Simulation summary

formula & space group & case & functional & d(P–P) at the defect (64-site cell, 1 k-point) [Å] & net spin magnetic moment [μ_B] \\
\hline
zinc-blende CdTe & F-43m & P$_{Te}$-P$_{Te}$ pair, charge state +2, C1 symmetry & r²SCAN & 2.209 & 0 \\